Simulation summary

At the PBEsol level, the (10-10) facet of hexagonal BaTaS3 (barium tantalum sulfide) (space group No. 194) (5.9 Å film) shows a surface energy per unit area of 0.31 J/m².
At the PBEsol level, a substitutional aluminum dopant (Al(Co)) in cubic Co (space group No. 225) (1 in 27) shows an energy of substitution of -1.04 eV.